We ran r²SCAN on the (101) facet of barium strontium titanium oxide BaSr3Ti4O12 (P4/mmm) (terminated by O (out of TiO2), with Sr (out of SrO), O (out of TiO2), Sr (out of SrO), TiO2 and SrO beneath, from the bulk band edges) and found that its ionization potential is 4.41 eV.
We ran HSE on the (10-1) surface of CsLa(SO4)2 (P21/c) (ending in Cs (out of CsLaO) over O, O, O, S, LaO (out of CsLaO) and 2 O, from the bulk band edges) and found that its ionization potential is 7.34 eV.